Simulation summary

When Rb3 Sr1 (space group Pm-3m) is calculated with MACE-MPA-0 (machine-learned potential), the shear modulus (Hill average) is 1.50 GPa, the Young's modulus (Hill average) is 3.89 GPa, the elastic constant C11 is 4.49 GPa, the elastic constant C12 is 2.63 GPa, the elastic constant C44 is 2.06 GPa and the Poisson's ratio (Hill average) is 0.300.
When MoSSe (space group P3m1) is calculated with rev-vdW-DF2, the shear modulus (Hill average) is 34.31 GPa, the Young's modulus (Hill average) is 84.38 GPa, the elastic constant C11 is 182.1 GPa, the elastic constant C12 is 9.32 GPa, the elastic constant C13 is 30.06 GPa and the elastic constant C33 is 46.19 GPa.
We ran SevenNet-0+D3(BJ) (machine-learned potential) on rubidium fluoroborate (space group Cmcm) and found that its shear modulus (Hill average) is 4.17 GPa, its Young's modulus (Hill average) is 11.48 GPa, its Poisson's ratio (Hill average) is 0.376, its longitudinal speed of sound in a polycrystal is 2.818 km/s, its transverse speed of sound in a polycrystal is 1.256 km/s and its elastic Debye temperature is 160.9 K.
We ran MACE-MPA-0 (machine-learned potential) on C2Ge5Si5 (space group P3m1) and found that its shear modulus (Hill average) is 33.00 GPa, its Young's modulus (Hill average) is 87.77 GPa, its elastic constant C11 is 119.5 GPa, its elastic constant C12 is 61.06 GPa, its elastic constant C13 is 62.22 GPa and its elastic constant C33 is 175.4 GPa.